r²SCAN+rVV10 run on single sulfur atom on the (0001) face of titanium (remark: this method missed its lab check on barriers) finished: lowest-barrier direction's hop activation energy = 0.179 eV
LAK with a full core hole on r²SCAN geometries run on amorphous Ga2O3, O atom (of those within 4 Å) whose 1s level changes most at an O vacancy (charge 0) (remark: such values missed their lab check; a learned potential made the glass; some sites include a lasting rearrangement of the glass) finished: mean O K-edge XAS centroid shift over 33 sites, relative to the same atom in the defect-free structure = -0.11 eV, defect-induced shift of the O K-edge XAS centroid for the same atom (lowest of 33 sites) = -0.59 eV, O K-edge XANES centroid shift vs. the same atom without the defect (max of 33 sites) = 0.28 eV, variability (1 SD) of the shift in the intensity-weighted mean energy of the O K-edge absorption across 33 sites = 0.20 eV, centroid shift of the O K-edge X-ray absorption, same atom with versus without the defect, mean over 28 sites bonded to 3 Ga = -0.10 eV
r2SCAN run on RhAl (CsCl prototype), Σ3 (112)[1-10] symmetric tilt grain boundary, Mg on Rh site, 0.87 nm² per solute atom (remark: not checked against measurements) finished: segregation energy at the most stable site, relative to a substitutional site in bulk RhAl (negative = favorable segregation) = -1.13 eV
r2SCAN run on amorphous In-Zn oxide (In:Zn = 1:2), Zn atom (bonded to 4 O; 3.12 Å from the defect) at an O vacancy with two H 4.3 Å away (charge 0; as two H on metals; the missing O was bonded to 4 In; the metals nearest to the vacant site are In at 2.2 Å, In at 2.7 Å, In at 2.7 Å, In at 2.9 Å and Zn at 3.0 Å) (remark: such values missed their lab check; a learned potential made the glass; includes a lasting rearrangement of the glass) finished: nuclear quadrupole coupling constant C_Q of ⁶⁷Zn = 40.1 MHz, η (EFG) = 0.59
DD-PBE0 on HSE06 geometries run on rutile TiO2 in P42/mnm, Zn on Ti's site, charge -1, spin 1/2, about Cs symmetry, nucleus: O with 3 Ti at 1.91 to 2.04 Å, 2.77 Å from the atom with the most spin, mean of 2 alike (remark: this charge is never the stable one) finished: isotropic ¹⁷O hyperfine constant A_iso = -2.89 MHz, anisotropic ¹⁷O hyperfine coupling constant b (A∥ = a + 2b) = -4.08 MHz, nuclear quadrupole coupling constant of ¹⁷O = 1.52 MHz, spin-up minus spin-down electron count in the atom's Voronoi cell = 0.022 electrons
harmonic transition-state theory on rev-vdW-DF2 run on step Ru(1,3-CHD)* + O* ⟶ Ru(cyclo[CH2CHCHCHCHCH])* + OH* on the (10-15) surface of Ru, chd: 1,3-cyclohexadiene (remark: this method missed its lab check on barriers; an adsorbate's ring lies on the surface, and has nearly left its metal; the barrier may be far too high, as the path may not begin at the reactant's lowest pose) finished: log10 of the backward rate constant in site⁻¹ s⁻¹ at 300 °C and unit coverages = 1.5
r2SCAN run on ruthenium interstitial in amorphous SnO2, charge: +4, configurational average over supercells (remark: not checked against measurements; a learned potential made the glass; charge or spin leaves the guest in some cells; an electronic state is unsure; a saddle is unconfirmed; a lower path may be missing) finished: barrier to diffuse 10 Å from its lowest-energy site = 8.20 eV
RPBE run on a single Al adatom at an A step (with a square microfacet) of Ir(111) (remark: the same calculation in r2SCAN+rVV10 missed its lab check on metal adatoms) finished: E_ads(step foot) relative to the gas-phase atom (negative = exothermic) = -5.269 eV
r2SCAN run on initially bare TiN(100), with N replaced by 2 O at 1.4 per nm², recoil ejection of TiO2 from the surface, collective kick of the TiO2 unit (shared ligands in) along the surface normal, outward, 4 Ti–N and 4 O–Ti bonds to the surface, Ti at −1.65 Å relative to the highest atom, 0.71 nm² cell, 0 K (remark: not checked against measurements) finished: frozen-geometry removal energy E_rem of neutral TiO2 = 11.78 eV
PBE0-D3(BJ)/SMD//B3LYP-D4 run on Si-Br hydrolysis (aq., HF-assisted, Si(SiH3)3-Br cluster for post-halogen-etch Si), associative pathway, 3 additional explicit waters, etchant concentration 1 mol/L (remark: this method missed its lab check; no saddle was found, so a constrained structure stands in for it) finished: free energy of the Si–O bond-forming transition state TS1 relative to the isolated reactants at 25 °C = 39.3 kJ/mol
r²SCAN molecular dynamics run on initially bare Al(111), then modified (added H: 29.0 per nm²), recoil ejection of Al from the surface, kick along the outward normal to the Al atom, which has 6 Al-H and 1 Al-Al bonds to the surface and lies 1.93 Å below the highest atom, 0.83 nm² cell at 0 K (remark: not checked against measurements) finished: estimated outward kinetic energy of the ejected AlH3 after a recoil of 6.317 eV = 0.15 eV, estimated outward kinetic energy of the ejected AlH3 after a recoil of 6.504 eV = 0.57 eV, estimated outward kinetic energy of the ejected AlH3 after a recoil of 10.84 eV = 5.57 eV
LAK on r²SCAN geometries run on gallium zinc oxide (amorphous, 1 Ga per 2 Zn), O atom (bonded to 2 Ga and 1 Zn; 3.18 Å from the defect) at interstitial H (charge -1; as a hydroxyl; nearest metals Zn at 2.4 Å, Zn at 2.6 Å, Zn at 2.6 Å, Zn at 2.6 Å and Zn at 2.7 Å) (remark: such values missed their lab check; a learned potential made the glass; metals trap two of the electrons, and in HSE06 such forms are almost never as stable as charge +1; includes a lasting rearrangement of the glass) finished: ¹⁷O quadrupolar coupling constant C_Q = 5.35 MHz
HSE06 run on interstitial H near the Al2O3/Ge(001) interface, 0.0 Å inside a-Al2O3, from interface 2, the lower Ge(001)/a-Al2O3 interface, bonded to 1 O in the +1 charge state and to 1 Ge in the -1 state (remark: one site in one model; its depth differs with its charge) finished: M_tot (spin) for charge state -1 = 0.00 μ_B, d(H–Ge), shortest bond of the H atom, q = -1 = 1.606 Å, intrinsic atomic orbital charge, H atom, q = -1 = -0.17 e
HSE06 run on an O vacancy near the interface of orthorhombic Hf0.5Zr0.5O2(100) on amorphous Al2O3, 5.9 Å into the orthorhombic Hf0.5Zr0.5O2 from interface 1, total charge 0, reaction: among the atoms of the O vacancy + H2, a step that breaks Zr-H and Hf-H and forms Hf-H (remark: one path at one site in one model; the start was held apart, and is no minimum; not checked against measurements) finished: ΔE_rxn = -0.83 eV
DD-PBE0 on HSE06 geometries run on ZrHfO4 in Pc, Sc dopant on a Hf site neighboring a La dopant on a Zr site, polar orthorhombic phase, Hf and Zr in alternate (001) planes, charge -1, spin 1/2, about C1 symmetry, nucleus: O with 2 Zr at 2.04 to 2.17 Å and 1 Hf at 2.14 Å, 4.64 Å from the atom with the most spin (remark: this charge is never the stable one) finished: isotropic ¹⁷O hyperfine constant A_iso = -2.27 MHz, anisotropic ¹⁷O hyperfine coupling constant b (A∥ = a + 2b) = -3.02 MHz, nuclear quadrupole coupling constant of ¹⁷O = 1.31 MHz, spin-up minus spin-down electron count in the atom's Voronoi cell = 0.017 electrons
PBEsol ΔSCF on r²SCAN geometries run on bixbyite Sc2O3, Zr dopant on a Sc site neighboring a F dopant on an O site, charge -2, on the Sc site with 6 O at 2.08 to 2.16 Å, atom: O with 3 Sc at 2.05 to 2.21 Å and 1 Zr at 2.06 Å, 2.1 Å from the defect (remark: such values missed their lab check) finished: O 1s core-level binding energy shift from the defect-free crystal = -0.23 eV
PBEsol run on Co in P63/mmc, under uniaxial tension along [10-10], all other stress components relaxed (remark: past the first instability in PBEsol) finished: strain energy at 27.5% tensile strain = 392.7 meV per atom, strain energy at 30% tensile strain = 435.8 meV per atom
r²SCAN + defect scattering theory run on Al3Pt2 in P-3m1, vacant Al site neighboring an interstitial O atom, Al vacancy at Wyckoff 1a (remark: not checked against measurements; only metastable, as the same atoms are lower as a pair) finished: direction-averaged residual resistivity per atomic percent in the dilute limit = 39.1 μΩ cm per at.%, a-axis residual resistivity per atomic percent in the dilute limit = 27.6 μΩ cm per at.%, dilute-limit defect resistivity per at.% for current along c = 62.3 μΩ cm per at.%
DD-PBE0 on HSE06 geometries run on AlN, Zn dopant on an Al site neighboring a Be dopant on an Al site, charge +1, spin 3/2, about Cs symmetry, nucleus: N with 3 Al at 1.89 Å, with the most spin (remark: a lower, rearranged state exists; a state with opposed spins is lower; the ground state is unsure) finished: ¹⁴N isotropic hyperfine coupling constant = 7.32 MHz, axial part b of the ¹⁴N hyperfine interaction (A∥ = a_iso + 2b) = 11.8 MHz, quadrupolar coupling constant C_Q for nitrogen-14 = 5.72 MHz, spin-up minus spin-down electron count in the atom's Voronoi cell = 0.773 electrons
PBEsol on HSE06 geometries run on corundum (Al2O3), La dopant on an Al site neighboring a La dopant on an Al site, charge +1, spin 1/2, about C1 symmetry, nucleus: Al with 6 O at 1.81 to 1.97 Å, 1.97 Å from the atom with the most spin (remark: the sign means little, as η is near 1) finished: aluminum-27 nuclear quadrupole coupling eQV_zz/h = -5.20 MHz
DD-PBE0 on HSE06 geometries run on 4H-SiC, Mg dopant on a Si site neighboring a Be dopant on a Si site, 4H polytype, charge 0, spin 1, on the hexagonal site of Si and the hexagonal site of Si, about C1 symmetry (remark: may be spin-contaminated) finished: total beryllium spin population = -0.01 electrons, total carbon spin population = 1.83 electrons, total magnesium spin population = 0.12 electrons, total silicon spin population = 0.07 electrons
harmonic transition-state theory on RPBE//rev-vdW-DF2 run on formation of Ta(CH3O)3(NH)* and CH3OH* from Ta(CH3O)4(NH)* and H* on the nitrogen-terminated (10-11) facet of ε-TaN (remark: only an estimate, as no saddle converged) finished: log10 of the forward rate constant in s⁻¹ at 200 °C, per site at unit coverages = 8.0, log10 of the forward rate constant in s⁻¹ at 300 °C, per site at unit coverages = 9.4, log10 of the forward rate constant in s⁻¹ at 400 °C, per site at unit coverages = 10.4, log10 of the backward rate constant in site⁻¹ s⁻¹ at 300 °C and unit coverages = 11.1
r2SCAN run on amorphous In-Ga oxide (In:Ga = 1:1), O atom (bonded to 1 In and 2 Ga; 3.52 Å from the defect) at an O vacancy (charge +2; the missing O was bonded to 1 In and 2 Ga; nearest metals Ga at 2.1 Å, In at 2.3 Å, Ga at 2.4 Å, Ga at 3.0 Å and In at 3.5 Å) (remark: such values missed their lab check; a learned potential made the glass) finished: ¹⁷O quadrupolar coupling constant C_Q = 7.10 MHz, η (EFG) = 0.37
PBEsol run on structurally amorphous Ru24W36N40, quenched from the melt (remark: a learned potential made the glass) finished: DOS at E_F = 0.48 states/(eV atom)